At the DFT (PBEsol) level, CsRbCd2Br6 in Fm-3m, no. 225 shows a CBM effective mass of 0.15 m₀.
At the PW91 level, InB2AlP4 in Amm2, no. 38 shows a CBM effective mass of 0.53 m₀.
At the DFT (PBEsol) level, α-germanium telluride shows a CBM effective mass of 0.11 m₀.
According to revPBE+D3(BJ), an ultrathin sheet of beta-gallium(II) sulfide in P6_3/mmc, no. 194 (2-layer) has a CBM effective mass of 0.51 m₀.
At the DFT (PBEsol) level, Sn2SiGeS4Se4 in C2 shows a CBM effective mass of 0.28 m₀.
According to PBE+D3(BJ), BiSb3Se3Te3 in Pm (remark: doubtful: the gap is so narrow that the bands may be inverted) has a CBM effective mass of 0.11 m₀.
At the rev-vdW-DF2 level, a sheet of Tl4O3 in P21/m (1 layer) shows a CBM effective mass of 0.30 m₀.
According to r2SCAN meta-GGA, Ag2GeS3 in Cmc2_1, no. 36 has a CBM effective mass of 0.17 m₀.
At the r2SCAN+rVV10 level, GeBi2Te4 in R3m, no. 160 (remark: doubtful) shows a CBM effective mass of 0.15 m₀.
According to revPBE+D3(BJ), RbAlGeO4 in P6_3, no. 173 has a CBM effective mass of 0.46 m₀.
According to mBJ, AlP3O9 in Cc has a CBM effective mass of 0.68 m₀.
At the r2SCAN meta-GGA level, MgCd2TeS2 in Cc, no. 9 shows a CBM effective mass of 0.18 m₀.
At the r2SCAN meta-GGA level, MgCdZn2O4 in Amm2, no. 38 shows a CBM effective mass of 0.23 m₀.
According to DFT (PBEsol), CaSc2CO2 in I4/mmm, no. 139 has a CBM effective mass of 0.26 m₀.
According to RPBE, Zn4S3Te in P3m1, no. 156 has a CBM effective mass of 0.16 m₀.
According to DFT-LDA, CdI2-type magnesium chloride has a CBM effective mass of 0.36 m₀.